Simulation summary

* NaMg2RhPd2 (P4/mmm): r2SCAN line resistivity at 8 nm linewidth and 300 K (square cross-section, r2SCAN) 15.5 μΩ cm
* Mg2Rh4TlSn (#123): r2SCAN line resistivity at 8 nm linewidth and 300 K (square cross-section, r2SCAN) 34.7 μΩ cm
* Li2PdCu2 (#166): r2SCAN line resistivity at 8 nm linewidth and 300 K (square cross-section, r2SCAN) 7.5 μΩ cm
* Sr2As (#166): r2SCAN line resistivity at 8 nm linewidth and 300 K (square cross-section, r2SCAN) 79.9 μΩ cm
* cubic Laves phase CaPt2: r2SCAN line resistivity at 8 nm linewidth and 300 K (square cross-section, r2SCAN) 40.6 μΩ cm
* D022 TaAl3 (I4/mmm): r2SCAN line resistivity at 8 nm linewidth and 300 K (square cross-section, r2SCAN) 75.7 μΩ cm
* Mg3Au2Bi (P4/mmm): r2SCAN line resistivity at 8 nm linewidth and 300 K (square cross-section, r2SCAN) 17.2 μΩ cm
* NaPd3H2 (P4/mmm): r2SCAN line resistivity at 8 nm linewidth and 300 K (square cross-section, r2SCAN) 22.6 μΩ cm
* LaIrP (#109): r2SCAN line resistivity at 8 nm linewidth and 300 K (square cross-section, r2SCAN) 113.9 μΩ cm
* CsRhGe (#129): r2SCAN line resistivity at 8 nm linewidth and 300 K (square cross-section, r2SCAN) 97.4 μΩ cm
* LaAgAl3 (I4mm): r2SCAN line resistivity at 8 nm linewidth and 300 K (square cross-section, r2SCAN) 46.8 μΩ cm, κe at 300 K 40 W m⁻¹ K⁻¹
* Rh3ZnAl2 (#164): r2SCAN line resistivity at 8 nm linewidth and 300 K (square cross-section, r2SCAN) 18.6 μΩ cm
* TiV4B4P3 (P-6m2): r2SCAN line resistivity at 8 nm linewidth and 300 K (square cross-section, r2SCAN) 36.7 μΩ cm
* Nb3Ru (P4/mmm): r2SCAN line resistivity at 8 nm linewidth and 300 K (square cross-section, r2SCAN) 18.9 μΩ cm
* SrPd2As2 (#139): r2SCAN line resistivity at 8 nm linewidth and 300 K (square cross-section, r2SCAN) 30.5 μΩ cm
* ScBC (P63/mmc): r2SCAN line resistivity at 8 nm linewidth and 300 K (square cross-section, r2SCAN) 22.0 μΩ cm
* InNbS2 (P-6m2): r2SCAN line resistivity at 8 nm linewidth and 300 K (square cross-section, r2SCAN) 83.1 μΩ cm
* Li3PdH3 (P4/mmm): r2SCAN line resistivity at 8 nm linewidth and 300 K (square cross-section, r2SCAN) 33.2 μΩ cm
* KIn4 (#139): r2SCAN line resistivity at 8 nm linewidth and 300 K (square cross-section, r2SCAN) 35.9 μΩ cm
* thorium monosulfide (ThS) (#194): r2SCAN line resistivity at 8 nm linewidth and 300 K (square cross-section, r2SCAN) 21.4 μΩ cm
* NaCaCu2Sb2 (#164): r2SCAN line resistivity at 8 nm linewidth and 300 K (square cross-section, r2SCAN) 21.8 μΩ cm
* Sr2GeTe (#63): r2SCAN line resistivity at 8 nm linewidth and 300 K (square cross-section, r2SCAN) 61.4 μΩ cm
* BaAg2GeSi (#107): r2SCAN line resistivity at 8 nm linewidth and 300 K (square cross-section, r2SCAN) 24.9 μΩ cm
* Mg3ZrN2 (#164): r2SCAN line resistivity at 8 nm linewidth and 300 K (square cross-section, r2SCAN) 19.2 μΩ cm
* ordered LiNi2Ge0.5Si0.5 (#123): r2SCAN line resistivity at 8 nm linewidth and 300 K (square cross-section, r2SCAN) 16.6 μΩ cm
* Ru2AlSi (#225): r2SCAN line resistivity at 8 nm linewidth and 300 K (square cross-section, r2SCAN) 14.5 μΩ cm
* WGaAl4 (P6322): r2SCAN line resistivity at 8 nm linewidth and 300 K (square cross-section, r2SCAN) 34.4 μΩ cm
* TaPt2 (#71): r2SCAN line resistivity at 8 nm linewidth and 300 K (square cross-section, r2SCAN) 13.2 μΩ cm
* Sc2BiAs (R-3m): r2SCAN line resistivity at 8 nm linewidth and 300 K (square cross-section, r2SCAN) 66.3 μΩ cm
* BaPdSb (#194): r2SCAN line resistivity at 8 nm linewidth and 300 K (square cross-section, r2SCAN) 35.0 μΩ cm
* Ni3BeH (#123): r2SCAN line resistivity at 8 nm linewidth and 300 K (square cross-section, r2SCAN) 11.5 μΩ cm
* D022 titanium trialuminide (#139): r2SCAN line resistivity at 8 nm linewidth and 300 K (square cross-section, r2SCAN) 26.9 μΩ cm, κe at 300 K 76 W m⁻¹ K⁻¹